DFT results

crystal, space group, system, theory, remark, substitution energy [eV]
hexagonal AlB2, "P6/mmm, no. 191", "titanium-on-aluminum substitution (Ti_Al), 1/24 substitution", DFT-LDA, doubtful: it includes the strain energy of another functional's geometry, -2.60
monoclinic InGa4N5, "Cm, no. 8", "silicon-on-gallium substitution (Si_Ga) (site 3 of 4), 1/12 substitution", optB88-vdW, doubtful: it includes the strain energy of another functional's geometry, -0.40
wurtz-stannite Ag2CdSiS4, -, "gallium-on-cadmium substitution (Ga_Cd), 1/4 substitution", r2SCAN meta-GGA, -, 1.31
rhombohedral ZnIn2SiO6, "R-3, no. 148", "iron-on-silicon substitution (Fe_Si), 1/4 substitution", r2SCAN meta-GGA, -, 4.97
trigonal BaZrAs2O8, "P-3, no. 147", "tin-on-arsenic substitution (Sn_As), 1/6 substitution", r2SCAN+D3(BJ), -, 2.29
A15 Ta3Sn, -, "bismuth-on-tantalum substitution (Bi_Ta), 1/24 substitution", optB86b-vdW, doubtful: it includes the strain energy of another functional's geometry, 1.74
δ-LiAlO2, -, "mercury-on-aluminum substitution (Hg_Al), 1/10 substitution", r2SCAN meta-GGA, -, 10.74
β-MgMoO4, -, "indium-on-magnesium substitution (In_Mg) (site 1 of 2), 1/4 substitution", HSE06 hybrid DFT, doubtful: it includes the strain energy of another functional's geometry, 4.67
Ga8N5P3, P3m1, "C substituting for N (site 1 of 5), 1 in 15", r2SCAN+D4, -, 1.80
Zn7Al, P-6m2, "In substituting for Zn (site 3 of 3), 1 in 21", DFT-LDA, doubtful: it includes the strain energy of another functional's geometry, 0.77
rhombohedral Li2BaMg2Si2, "R-3m, no. 166", "cadmium-on-lithium substitution (Cd_Li), 1/14 substitution", r2SCAN meta-GGA, -, 0.50
orthorhombic ZrTi2N, "Cmmm, no. 65", "niobium-on-titanium substitution (Nb_Ti), 1/18 substitution", r2SCAN meta-GGA, -, 0.40
monoclinic MgCu2V2O8, "C2/m, no. 12", "hafnium-on-vanadium substitution (Hf_V), 1/4 substitution", BEEF-vdW, not the ground state; doubtful: it includes the strain energy of another functional's geometry, -1.72
monoclinic ScTl2BiS4, "P2/m, no. 10", "germanium-on-bismuth substitution (Ge_Bi), 1/4 substitution", mBEEF, doubtful: it includes the strain energy of another functional's geometry, 1.06
D019 Ti3Sn, P63/mmc, "In substituting for Sn, 1 in 6", HSE06 hybrid DFT, -, 0.59
Ba2Sn3S8, C2/m, "Se substituting for S (site 2 of 3), 1 in 16", MACE-MPA-0 (machine-learned potential), -, 0.04